crystal & space group & functional & result \\
\hline
PdRuTi$_{4}$ & #123 & r²SCAN & formation energy -0.52 eV per atom \\
AsPtSr & #187 & r²SCAN & resistivity times mean free path, ρλ (in the basal plane) 11.52 10⁻¹⁶ Ω m²; resistivity times mean free path, ρλ (along c) 42.86 10⁻¹⁶ Ω m² \\